Calculated properties

1. cubic diamond (C), F at a substitutional site, charge state -1, C_3v symmetry: HSE06 at r2SCAN's lattice bond length r(F–C) in the defect centre 1.315 Å
2. hydroxylated monoclinic HfO2(001) surface (7.6 bridging OH/nm²), F atom (bonded to C, and to Hf of the surface) of intact adsorbed hexafluoroacetylacetone (enol), at a coverage of 0.95/nm²: r2SCAN+rVV10 (remark: at best metastable, as a reacted form is lower) bond length d(F-C) 1.38 Å, F–Hf bond length to the surface 2.47 Å, height above the topmost non-hydrogen atom of the adsorbate-free surface 1.1 Å